| Compound | Symmetry | System | Theory | Remark | ΔE_sub [eV] |
|---|---|---|---|---|---|
| BiSb3SeTe5 | No. 8 | I replacing Se (I_{Se}), substitution level 1/4 | revPBE+D3(BJ) | - | 0.55 |
| dipotassium peroxide | No. 189 | Cl replacing O (Cl_{O}) (site 1 of 2), substitution level 1/18 | SevenNet-0 (machine-learned potential) | - | -1.24 |
| ordered Hg0.5Zn0.5S | No. 156 | Ag replacing Hg (Ag_{Hg}) (site 3 of 3), substitution level 1/9 | revPBE+D3(BJ) | doubtful: it includes the strain energy of another functional's geometry | 0.77 |
| carborundum | No. 25 | H replacing C (H_{C}) (next to 4 C), +2.4% (010) epitaxial strain, dopant fraction 1/16 | SevenNet-0 (machine-learned potential) | - | -0.07 |
| CaCH2O3Cl | No. 12 | Mg replacing Ca (Mg_{Ca}), substitution level 1/4 | DFT-PBEsol | - | 2.01 |
| Mo3Al8 | C2/m | In substituting for Al (site 1 of 4), 1 in 24 | DFT-r2SCAN | - | 1.24 |
| ordered Hf0.5Zr0.5C | No. 166 | Ge replacing C (Ge_{C}), substitution level 1/32 | DFT-PBEsol | - | 2.86 |
| cubic perovskite barium metastannate | - | Sr replacing Ba (Sr_{Ba}), substitution level 1/8 | DFT-PBE | - | 0.06 |